TaIrGe [Pnma] was studied in DFT-PBE, where its ρ$_{calc}$ equals 15.66 g/cm^3, its energy relative to the most stable decomposition products equals 4 meV atom⁻¹, its cohesive energy equals 6.84 eV/atom and its total density of states (TDOS) at E$_F$ equals 0.21 per eV per atom. TaRe2 [P63/mmc] was studied in DFT-r2SCAN, where its ρ$_{calc}$ equals 18.85 g/cm^3, its cohesive energy equals 7.85 eV/atom and its total density of states (TDOS) at E$_F$ equals 1.09 per eV per atom. Within DFT-r2SCAN, NaAg(CN)$_2$ [C2/c] is found to have a ρ$_{calc}$ of 2.95 g/cm^3, an energy relative to the most stable decomposition products of 230 meV atom⁻¹ and a cohesive energy of 4.81 eV/atom. GdVWO$_6$ [Pc] was studied in DFT-r2SCAN, where its ρ$_{calc}$ equals 7.38 g/cm^3 and its cohesive energy equals 6.56 eV/atom.